- AlAs (F-43m) with 6.25% of the Al atoms replaced by Cd (1.4×10²¹ cm⁻³), neutral dopants arranged periodically, fixed undoped r2SCAN cell, without spin-orbit interaction: r2SCAN meta-GGA (remark: not checked against measurements) spectral weight of the unfolded band at the Fermi surface 62 %, fraction of the band's weight on cadmium at the Fermi surface 7.9 %, Fermi-surface band character from the original atom on the dopant site, before substitution 1.1 %
- GaSb (F-43m) with Se replacing 3.12% of the Sb atoms (5.5×10²⁰ cm⁻³), periodically arranged neutral impurities, cell dimensions from r2SCAN+rVV10 for the undoped crystal, no spin-orbit interaction: TASK on r2SCAN geometries (remark: not checked against measurements) spectral weight of the unfolded band at the Fermi surface 57 %, fraction of the band's weight on selenium at the Fermi surface 5.8 %, Fermi-surface band character from the original atom on the dopant site, before substitution 1.6 %